Simulation summary

With SevenNet-l3i5 (machine-learned potential), we obtain for KRb3Ni2O4 [Amm2] (-2.4% biaxial strain in the (001) plane) a strain-induced change in total energy of 3.989 meV atom⁻¹ and a ⟨σ∥⟩ (tension positive) of -1.218 GPa.
With Tersoff (force field), we obtain for ordered Si0.5Ge0.5 [P-3m1] (ε_biax = +2.4% in the (11-20) plane) a strain-induced change in total energy of 13.34 meV atom⁻¹ and a ⟨σ∥⟩ (tension positive) of 4.036 GPa.
Calculations on TiHf2S3Se3 [Cm] (+1.5% (001) biaxial strain, out-of-plane dimension fixed) with rev-vdW-DF2 yield a strain-induced change in total energy of 4.454 meV atom⁻¹ and a ⟨σ∥⟩ (tension positive) of 2.209 GPa.
Calculations on α-quartz SiO2 [P3121] (+2.4% biaxial strain in the (0001) plane) with non-SCC DFTB (tight binding) yield a strain-induced change in total energy of 3.217 meV atom⁻¹ and a ⟨σ∥⟩ (tension positive) of 1.664 GPa.
With PBE, we obtain for ZnMg5O6 [P2/m] (+2.25% shear deformation between [001] and [100]) a strain-induced change in total energy of 1.433 meV atom⁻¹ and a tangential stress of 2.101 GPa.
With MACE-MPA-0 (machine-learned potential), we obtain for Al3CuNi2 [P4mm] (+0.8% [001] uniaxial strain) a strain-induced change in total energy of 0.305 meV atom⁻¹ and a longitudinal stress in uniaxial tension (+) or compression (−) of 0.960 GPa.
Calculations on ordered Mg0.4Zn0.6O [Imm2] (ε_biax = +3% in the (010) plane) with rigid-ion Morse (force field) yield a strain-induced change in total energy of 14.26 meV atom⁻¹ and a ⟨σ∥⟩ (tension positive) of 6.487 GPa.
Calculations on HfBa2O4 [I4/mmm] (-1% [001] uniaxial strain) with PET-OMat-S (machine-learned potential) yield a strain-induced change in total energy of 0.840 meV atom⁻¹ and a longitudinal stress in uniaxial tension (+) or compression (−) of -1.593 GPa.
Calculations on ZrCe2O6 [Immm] (+1.5% (100) biaxial strain, out-of-plane dimension fixed) with PBE yield a strain-induced change in total energy of 6.873 meV atom⁻¹ and a ⟨σ∥⟩ (tension positive) of 6.060 GPa.
Calculations on Nb5TaN6 [C2/m] (+2% (001) biaxial strain, out-of-plane dimension fixed) with PET-MAD-S 1.6 (machine-learned potential) yield a strain-induced change in total energy of 16.68 meV atom⁻¹ and a ⟨σ∥⟩ (tension positive) of 11.69 GPa.
With PET-OMAD-S (machine-learned potential), we obtain for Ga2BaAs2 [P21/c] (ε_biax = -4.5% in the (010) plane) a strain-induced change in total energy of 28.38 meV atom⁻¹ and a ⟨σ∥⟩ (tension positive) of -4.222 GPa.
Calculations on AlTiBi2O6 [Amm2] (-2% [010] uniaxial strain) with SevenNet-0 (machine-learned potential) yield a strain-induced change in total energy of 2.474 meV atom⁻¹ and a longitudinal stress in uniaxial tension (+) or compression (−) of -3.220 GPa.
Calculations on cubic sodium thioantimonate (-2% [111] uniaxial strain) with MACE-MPA-0+D3(BJ) (machine-learned potential) yield a strain-induced change in total energy of 0.570 meV atom⁻¹ and a longitudinal stress in uniaxial tension (+) or compression (−) of -0.446 GPa.
Calculations on ordered In0.5Ga0.5As [P3m1] (ε_biax = -1% in the (0001) plane) with PBE yield a strain-induced change in total energy of 2.098 meV atom⁻¹ and a ⟨σ∥⟩ (tension positive) of -1.233 GPa.
With PET-MAD-S 1.6 (machine-learned potential), we obtain for TlCsF3 [Fm-3m] (+2% (001) biaxial strain, out-of-plane dimension fixed) a strain-induced change in total energy of 4.285 meV atom⁻¹ and a ⟨σ∥⟩ (tension positive) of 1.486 GPa.
With PET-OMAD-S (machine-learned potential), we obtain for a free-standing 2D crystal of MoZrSe4 (uniaxial strain of +1% in the sheet plane, transverse to the shortest primitive vector) a strain-induced change in total energy of 0.652 meV atom⁻¹ and a σ2D (uniaxial, tensile positive) of 0.608 N/m.